c-elemental silicon, complex formed by B on a lattice site and Cr at an interstitial site, charge +1, spin 2, about Cs symmetry, nucleus: Si with 4 Si at 2.35 to 2.36 Å, 4.81 Å from the atom with the most spin, mean of 3 alike by PBEsol on HSE06 geometries -> integrated spin magnetization in the atom's Voronoi volume 0.028 electrons